Calculated properties

Calculations on a neutral vacancy on the magnesium sublattice in hexagonal magnesium boronitride (site 4f at 1/3 2/3 0.12, Mg-rich) with r²SCAN yield a defect formation energy without geometry optimisation of 6.84 eV and a ΔM_tot of 2 μB.

Calculations on a neutral vacancy on the molybdenum sublattice in beta-moly disilicide (P6222, hexagonal) (Mo-rich) with r²SCAN yield a defect formation energy without geometry optimisation of 3.64 eV and a ΔM_tot of 0.0 μB.